DFT (r2SCAN) predicts that K2NbI4F2 in I4/mmm has a formation energy of -1.8 eV per atom.

DFT (PBE) gives TmOI in #129 a formation energy of -2.7 eV per atom.

DFT (r2SCAN) predicts that Fe3Pt in P4/mmm has a formation energy of -0.2 eV per atom.

DFT (r2SCAN) gives SnZr6Sb in #200 a formation energy of -0.4 eV per atom.

r2SCAN+rVV10 predicts that CdBiO2Cl in #63 has a formation energy of -1.4 eV per atom.

DFT (r2SCAN) gives Cr2SrTl2O8 in #166 a formation energy of -2.0 eV per atom.

r2SCAN+rVV10 gives La6C2Cl7 in #12 a formation energy of -2.0 eV per atom.

DFT (r2SCAN) predicts that PbTl2Na2 in #92 has a formation energy of -0.1 eV per atom.

DFT (r2SCAN) predicts that Ga5CoGd in #123 has a formation energy of -0.4 eV per atom.

r2SCAN+U predicts that CrLi4F6 in #65 has a formation energy of -3.0 eV per atom.

DFT (r2SCAN) gives Fe4KRbO8 in #146 a formation energy of -1.6 eV per atom.

r2SCAN+rVV10 predicts that ZnNi2Co3 in #12 has a formation energy of 0.0 eV per atom.

r2SCAN+rVV10 gives PtCoS2Br2 in #166 a formation energy of -0.5 eV per atom.

DFT (r2SCAN) predicts that NaGeOsO5 in C2/c has a formation energy of -1.6 eV per atom.

DFT (PBE) predicts that CdBaO2 in #122 has a formation energy of -1.7 eV per atom.

r2SCAN+rVV10 predicts that CsSrCl3 in P4/mbm has a formation energy of -2.7 eV per atom.

r2SCAN+rVV10 gives NpPtSn in F-43m a formation energy of -0.8 eV per atom.

hybrid DFT (HSE06) predicts that ZnLi2GeO4 in #82 has a formation energy of -1.9 eV per atom.

vdW-DF3-opt2 gives ErCl3 in #155 a formation energy of -2.4 eV per atom. Measurements on ErCl3 (monoclinic, C2/m) find a formation enthalpy of -2.571 eV/atom (298 K).

DFT (r2SCAN) predicts that Ni3Si in #139 has a formation energy of -0.4 eV per atom. Measurements on Ni3Si (β', cubic, Pm-3m) find a formation enthalpy of -35.5 kcal/mol.

DFT (r2SCAN) gives NaV7O8 in Fm-3m a formation energy of -2.3 eV per atom.

DFT (r2SCAN) predicts that InAuTh in #216 has a formation energy of -0.7 eV per atom.

DFT (PBE) gives La2Au7Sb3 in R32 a formation energy of -0.5 eV per atom.

DFT (PBE) gives Ti4N5 in I4/m a formation energy of -1.5 eV per atom.